Simulation summary

RPBE on r2SCAN geometries predicts that Ru substituting for W in amorphous W36Si14N50 (mean over sites) (remark: not checked against measurements; a learned potential made the glass; some hops don't start from their lowest state; only 2 sites gave a value; sites were chosen for an easy hop of the host's atom) has a difference in vacancy-mediated diffusion activation energy from W self-diffusion, taken as barrier difference less vacancy binding energy of -0.09 eV.

RPBE on r2SCAN geometries gives Au substituting for W in amorphous WN (mean over sites) (remark: not checked against measurements; a learned potential made the glass; some hops differ from the host atom's; only 1 site gave a value; sites were chosen for an easy hop of the host's atom) a difference in vacancy-mediated diffusion activation energy from W self-diffusion, taken as barrier difference less vacancy binding energy of -0.98 eV.

r²SCAN predicts that Rh substituting for W in amorphous Ni55W45 (mean over sites) (remark: this method missed its lab check; a learned potential made the glass; only 1 site gave a value; sites were chosen for an easy hop of the host's atom) has a difference in vacancy-mediated diffusion activation energy from W self-diffusion, taken as barrier difference less vacancy binding energy of -0.49 eV.

RPBE on r2SCAN geometries gives Si substituting for W in amorphous W36Si14N50 (mean over sites) (remark: not checked against measurements; a learned potential made the glass; some hops don't start from their lowest state; some hops end in hardly any well; the glass settled further at some sites; some hops differ from the host atom's; sites were chosen for an easy hop of the host's atom) a difference in vacancy-mediated diffusion activation energy from W self-diffusion, taken as barrier difference less vacancy binding energy of -0.97 eV.

PBEsol on r2SCAN geometries predicts that Ir substituting for W in amorphous W36Si14N50 (mean over sites) (remark: not checked against measurements; a learned potential made the glass; some hops don't start from their lowest state; some hops end in hardly any well; only 2 sites gave a value; sites were chosen for an easy hop of the host's atom) has a difference in vacancy-mediated diffusion activation energy from W self-diffusion, taken as barrier difference less vacancy binding energy of -0.17 eV.

r²SCAN gives Si substituting for W in amorphous W2N (mean over sites) (remark: not checked against measurements; a learned potential made the glass; some hops end in hardly any well; some hops differ from the host atom's; sites were chosen for an easy hop of the host's atom) a difference in vacancy-mediated diffusion activation energy from W self-diffusion, taken as barrier difference less vacancy binding energy of -0.41 eV.

PBEsol on r2SCAN geometries predicts that Rh substituting for W in amorphous W36Si14N50 (mean over sites) (remark: not checked against measurements; a learned potential made the glass; some hops don't start from their lowest state; other atoms move most in some hops; some hops differ from the host atom's; only 2 sites gave a value; sites were chosen for an easy hop of the host's atom) has a difference in vacancy-mediated diffusion activation energy from W self-diffusion, taken as barrier difference less vacancy binding energy of -0.47 eV.

r²SCAN predicts that Be substituting for W in amorphous WN (mean over sites) (remark: not checked against measurements; a learned potential made the glass; some hops differ from the host atom's; only 1 site gave a value; sites were chosen for an easy hop of the host's atom) has a difference in vacancy-mediated diffusion activation energy from W self-diffusion, taken as barrier difference less vacancy binding energy of -0.98 eV.

r²SCAN gives Ir substituting for W in amorphous Ni55W45 (mean over sites) (remark: this method missed its lab check; a learned potential made the glass; only 1 site gave a value; sites were chosen for an easy hop of the host's atom) a difference in vacancy-mediated diffusion activation energy from W self-diffusion, taken as barrier difference less vacancy binding energy of -0.33 eV.